Simulation summary

## Li2HSbS4 (space group P1)
HSE06 results
calculated band gap: 3.15 eV